Computed values

Crystal  Symmetry  System  expt.  Theory  Remark  Result
MgLa₆In  P4/mmm  -  -  PET-OMAD-S (machine-learned potential)  -  atomic volume 31.2 Å³/atom
GaN  -  +3% isotropic strain within the (112̄0) plane  unstrained GaN (P63mc): density = 6.1 g/cm³ (298 K); unstrained GaN (hexagonal, P63mc): a = 3.189, c = 5.186 Å  DFT (PBE)  -  unit-cell edge length a 3.278 Å; unit-cell edge length c 5.399 Å; calculated density 5.666 g/cc; avg. NN distance rNN 1.984 Å; minimum first-shell coordination distance d_min of Ga 1.984 Å; longest center-to-vertex distance in the Ga coordination polyhedron 2.020 Å
HfN  P63/mmc  -  HfN (cubic, Fm-3m): density = 13.8 g/cm³ (298 K)  DFT (LDA)  -  calculated density 14.33 g/cc; unit-cell edge length a 3.102 Å; unit-cell edge length c 5.351 Å; average nearest-neighbor distance at the 6-coordinate Hf site 2.236 Å
WSn2S6  P-3m1  -  -  rev-vdW-DF2  -  DOS near EF (about ±0.2 eV) 0.182 states/eV per atom
MoReTe4  P-6m2  -  -  r²SCAN+rVV10  -  DOS near EF (about ±0.2 eV) 0.317 states/eV per atom; near-EF spin polarization 77.77 %; maximum local spin moment 1.005 μB
Y₂CdS₄ thiospinel  -  +3% isotropic strain within the (001) plane  -  DFT (PBEsol)  -  atomic volume 25.1 Å³/atom
TiTaCN  P4/mmm  -  -  PET-MAD-S 1.6 (machine-learned potential)  -  atomic volume 10.4 Å³/atom
Hg2PbP2  P-4m2  -  -  SCAN  doubtful: it includes the strain energy of another functional's geometry  ΔHf 0.35 eV atom⁻¹
MgSe  P6₃mc  -  MgSe (NaCl type (B1), Fm-3m): formation enthalpy = -272 kJ/mol (298 K)  SevenNet-0 (machine-learned potential)  -  ΔHf -1.25 eV atom⁻¹
Sn₂WMoSe₈  Imm2  -  -  DFT (PBEsol)  -  DOS near EF (about ±0.4 eV) 0.260 states/eV per atom
AlN  -  -0.5% uniaxial deformation along [0001]  -  PBEsol+D3(BJ)  -  average electron effective mass 0.31 m0
Pb₂HfTiO₆  P4/mmm  -  -  vdW-DF2  doubtful: it includes the strain energy of another functional's geometry  ΔHf -2.80 eV atom⁻¹